Simulation summary

Calculations on rhombohedral Mo2N (space group R-3m, rhombohedral) with r2SCAN yield a ρ × λ (worst axis) of 13.2 ×10⁻¹⁶ Ω m². With r2SCAN+SOC, we obtain for Ba2ZrTe4 (space group P21/m) a valence-band spin splitting of 0.00 meV, a valence-band spin-splitting constant of 0.00 eV Å, a spin-splitting energy ΔE (CB) of 0.00 meV and a spin-splitting strength α in the conduction band of 0.00 eV Å.